Calculated properties

bilayer of a-Al2O3 on top of a-InGaZnO4, added C atom (bonded to 3 O at 1.23 to 1.31 Å; 2.1 Å into the amorphous InGaZnO4 from the interface) at C on O's site with added H (charge +7; 2.8 Å into the amorphous InGaZnO4 from the interface) in a stack
functional: HSE06 hybrid DFT
remark: one small model of the interface; includes a wider rearrangement of the stack; an unsure alignment; atoms move off their sites
net charge on C from ground-state IAO population analysis: 0.71 e

SiO2/4H-SiC (polar faces), C atom (bonded to 1 N at 1.62 Å and 4 Si at 1.84 to 1.88 Å; bonded to the added N; 1.7 Å into the 4H-SiC from the interface at the Si face (0001) of 4H-SiC) at a C dangling bond (backed by three Si, a C adatom over a second-layer C) with N in place of the C (charge +2; 0.1 Å into the 4H-SiC from the interface at the Si face (0001) of 4H-SiC) in a stack
functional: HSE06 hybrid DFT
remark: one small model of the interface
net charge on C from ground-state IAO population analysis: -0.90 e